First-principles data

We ran SCAN+rVV10 on a (001)-oriented surface of IrInO$_{4}$ (P2/c) (film thickness 7.9 Å) and found that its DOS within ~0.2 eV of E$_{F}$ is 0.535 states/eV per atom.
When a (110)-oriented surface of ZrAu$_{2}$Al (Fm$\bar{3}$m) (film thickness 7.0 Å) is calculated with HSEsol, the DOS within ~0.2 eV of E$_{F}$ is 0.607 states/eV per atom.
We ran r2SCAN+SOC on a (110)-oriented surface of TaPd$_{2}$Zn (P4/mmm) (film thickness 6.0 Å) and found that its DOS within ~0.2 eV of E$_{F}$ is 0.604 states/eV per atom.
We ran HSE06 on the (100) surface of MgLaIrGe2 (I-4m2) (10.4 Å film) and found that its DOS within ~0.2 eV of E$_{F}$ is 0.375 states/eV per atom.
We ran r²SCAN on the (001) surface of PdBiTe (P213) (10.0 Å film) and found that its DOS within ~0.2 eV of E$_{F}$ is 0.439 states/eV per atom.
We ran HSE06 on a (10$\bar{1}$0)-oriented surface of CaY$_{2}$Ag$_{6}$ (P6/mmm) (film thickness 14.0 Å) and found that its DOS within ~0.2 eV of E$_{F}$ is 0.591 states/eV per atom.
We ran HSE06 on the (010) surface of Ni2AlP (P21/c) (8.2 Å film) and found that its DOS within ~0.2 eV of E$_{F}$ is 0.278 states/eV per atom.
We ran optB88-vdW on a (101)-oriented surface of Pd$_{3}$Cu$_{2}$ (P4/mmm) (film thickness 10.8 Å) (remark: doubtful) and found that its DOS within ~0.2 eV of E$_{F}$ is 0.886 states/eV per atom.
When a (010) film of Y6N5F (about 10 Å thick ({110} on the underlying cubic axes), with In for the outermost Y) is calculated with PBEsol, the DOS within ~0.2 eV of E$_{F}$ is 0.165 states/eV per atom.
We ran r2SCAN+SOC on a (001)-oriented surface of MgLaSn (I4/mmm) (film thickness 8.2 Å) and found that its DOS within ~0.2 eV of E$_{F}$ is 0.186 states/eV per atom.
We ran TM on a (10$\bar{1}$1)-oriented surface of Rh$_{2}$AgSn$_{4}$ (R$\bar{3}$m) (film thickness 7.3 Å) and found that its DOS within ~0.2 eV of E$_{F}$ is 0.523 states/eV per atom.
We ran N12 on a (100)-oriented surface of Ta$_{2}$Mo (C2/m) (film thickness 4.0 Å) (remark: doubtful) and found that its DOS within ~0.2 eV of E$_{F}$ is 1.595 states/eV per atom.